DFT results

Calculations on a hexagonal PdAu3(0001) slab in P6_3/mmc, no. 194 (9.4 Å film) with PBEsol+DMFT yield a long-time d-shell moment in the paramagnet (maximum over sites) of 0.022 μ_B, a max. instantaneous d moment of 0.612 μ_B and a quasiparticle mass enhancement of 1.015.
With PBEsol+DMFT, we obtain for a neutral oxygen vacancy (V_O) in cubic LaMn7O12 in Im-3, no. 204 (40-atom cell) a long-time d-shell moment in the paramagnet (maximum over sites) of 4.760 μ_B and a max. instantaneous d moment of 4.786 μ_B.
With PBEsol+DMFT, we obtain for a nickel-for-aluminum substitution (Ni_Al) (site 1 of 2) in monoclinic strontium dialuminate in C2/c, no. 15 (1 in 8) a long-time d-shell moment in the paramagnet (maximum over sites) of 2.685 μ_B and a max. instantaneous d moment of 2.732 μ_B.
Calculations on tetragonal MnFeIr2Co2Ga2 in P-4m2, no. 115 with PBEsol+DMFT yield a long-time d-shell moment in the paramagnet (maximum over sites) of 3.577 μ_B and a max. instantaneous d moment of 3.743 μ_B.
Calculations on a tetragonal Co2PdNi2(001) slab in I4/mmm, no. 139 (8.8 Å film) with PBEsol+DMFT yield a long-time d-shell moment in the paramagnet (maximum over sites) of 1.375 μ_B, a max. instantaneous d moment of 1.777 μ_B and a quasiparticle mass enhancement of 4.248.
Calculations on a hexagonal MnCuGa(11-20) slab in P6_3/mmc, no. 194 (8.2 Å film) with PBEsol+DMFT yield a long-time d-shell moment in the paramagnet (maximum over sites) of 3.686 μ_B and a max. instantaneous d moment of 3.800 μ_B.
With PBEsol+DMFT, we obtain for VWO4 in I41md a long-time d-shell moment in the paramagnet (maximum over sites) of 0.442 μ_B, a max. instantaneous d moment of 1.608 μ_B and a quasiparticle mass enhancement of 1.419.
Calculations on a hexagonal CoNiGe(10-10) slab in P-62m, no. 189 (5.7 Å film) with PBEsol+DMFT yield a long-time d-shell moment in the paramagnet (maximum over sites) of 0.902 μ_B, a max. instantaneous d moment of 1.586 μ_B and a quasiparticle mass enhancement of 2.590.